{"compound": "NbWS3Se", "system": "chlorine at the selenium position in a sheet, 25% Cl substitution", "method": "DFT (PBEsol)", "remark": "doubtful", "vacuum work function [eV]": 5.80}
{"compound": "NiAs-type CrTe(11-20)", "system": "6.1 Å thin film", "method": "DFT (PBEsol)", "vacuum work function [eV]": 4.31}